InGa<sub>3</sub>AsPSb<sub>2</sub> (No. 8) by DFT (PBE) (remark: doubtful: it includes the strain energy of another functional's geometry) => energy of mixing from InGa3As2Sb2 and InGa3P2Sb2 in the Cm structure 9.054 meV/atom